NbZr2 (20-21) surface in P-3m1, trigonal
functional: r²SCAN
remark: perhaps lowered by a distortion
surface energy: 1.68 J m⁻²

Al3ScSe6 (20-21) surface in P-31c, trigonal
functional: r²SCAN
surface energy: 0.40 J m⁻²

Tc5Si3 (111) surface in I4/mcm, tetragonal
functional: PBEsol
surface energy: 2.56 J m⁻²

BeSiB2P4 (211) surface in I-4, tetragonal
functional: r²SCAN
surface energy: 1.51 J m⁻²

BiCs3Te3 (11-1) surface in C2/c, monoclinic
functional: r2SCAN+rVV10
remark: perhaps lowered by a distortion
surface energy: 0.23 J m⁻²

Zr4Hf3Sc8ZnN16 (10-14) surface in R3m, rhombohedral
functional: r²SCAN
surface energy: 1.48 J m⁻²

NbBi2NaO6 (201) surface in Pa-3, cubic
functional: r2SCAN+U
surface energy: 0.71 J m⁻²

PtNiS2 (110) surface in P42/m, tetragonal, nonmagnetic calculation
functional: r²SCAN
surface energy: 1.05 J m⁻²

PtCaSi (201) surface in P213, cubic
functional: r²SCAN
surface energy: 1.26 J m⁻²

CoNi2Si6 in C2/c, (001) surface, no spin
functional: PBEsol
surface energy: 1.42 J m⁻²

NaBr2Cl (010) surface in Pnma, orthorhombic
functional: r2SCAN+rVV10
remark: perhaps lowered by a distortion
surface energy: 0.21 J m⁻²

K2NaFeF6 in Fm-3m, (100) surface
functional: r²SCAN
surface energy: 0.52 J m⁻²

ThMo6Se8 in R-3, (10-11) surface
functional: r2SCAN+rVV10
surface energy: 0.81 J m⁻²

Sc4Zr2Tc3Al3 in P-3m1, (10-13) surface
functional: r²SCAN
surface energy: 1.99 J m⁻²

Al3ZnAs3Se (120) surface in Pmn21, orthorhombic
functional: r²SCAN
surface energy: 0.53 J m⁻²

Sn2As3P (013) surface in Imm2, orthorhombic
functional: r²SCAN
remark: may be polar
surface energy: 0.41 J m⁻²

Bi2CdYBaLi5Sb2 (01-13) surface in P3m1, trigonal
functional: r²SCAN
surface energy: 0.50 J m⁻²

Hg2WO4 (mercury(I) tungstate) in C2/c, monoclinic, (010)-oriented surface
functional: r2SCAN+U
surface energy: 0.23 J m⁻²

ScAu2LuSe2S2 (100) surface in Pmc21, orthorhombic
functional: r²SCAN
surface energy: 0.59 J m⁻²

AgCuO2 in P21/c, (001) surface
functional: r²SCAN
surface energy: 1.13 J m⁻²

Re2TlKO8 (101) surface in P-1, triclinic
functional: r²SCAN
surface energy: 0.18 J m⁻²

Al9Ni3Dy (0001) surface in R32, rhombohedral, nonmagnetic calculation
functional: r²SCAN
surface energy: 1.60 J m⁻²

SrHfSe3 (strontium hafnium selenide) in P63/mmc, hexagonal, (21-30)-oriented surface
functional: r2SCAN+rVV10
remark: perhaps lowered by a distortion
surface energy: 0.30 J m⁻²

ZnMg31O32 (110) surface in P4/mmm, tetragonal
functional: r²SCAN
surface energy: 1.08 J m⁻²

Nb2BeSiO8 (100) surface in I-4m2, tetragonal
functional: r²SCAN
surface energy: 0.98 J m⁻²

PdCs2I2Cl4 (301) surface in I4/mmm, tetragonal
functional: r2SCAN+rVV10
surface energy: 0.25 J m⁻²

AlCu6Si (0001) surface in P-6m2, hexagonal
functional: r²SCAN
surface energy: 1.36 J m⁻²

NbZrMnK5O5F6 (001) surface in P-421m, tetragonal
functional: r2SCAN+U+rVV10
surface energy: 0.30 J m⁻²

Ru5Si3 (104) surface in P4/mmm, tetragonal
functional: r²SCAN
surface energy: 2.03 J m⁻²

ZnMg2O3 (130) surface in Immm, orthorhombic
functional: r²SCAN
surface energy: 1.00 J m⁻²

Be2Ge5N8 (100) surface in C2/m, monoclinic
functional: r²SCAN
surface energy: 1.18 J m⁻²

Ba2HgF6 in P-3m1, (10-11) surface
functional: r²SCAN
remark: perhaps lowered by a distortion
surface energy: 0.35 J m⁻²